First-principles data

We ran one-shot HSE06 on r²SCAN+rVV10 orbitals and geometries on an unsupported (101) nanosheet comprising 6 cationic layers of t-HfO2 (P42/nmc) (indexed on a 3.6 × 3.6 × 5.2 Å cell, bare, doped with 1 Y for Hf and 1 interstitial H per 45 Å² cell, dopants in the middle layers) (remark: not checked against measurements; the doped film is only metastable) and found that its solution energy (taking up bixbyite Y2O3 and H2O and giving off monoclinic HfO2) is 0.459 eV per Y.